Computed values

TiV2W in Immm by LDA → near-Fermi-level density of states (DOS, window half-width ≈ 0.2 eV) 1.390 states/eV per atom, avg. Fermi velocity vF 3.117 10⁵ m/s
Nb2ReS3Se3 in Cm by rVV10 → near-Fermi-level density of states (DOS, window half-width ≈ 0.2 eV) 0.416 states/eV per atom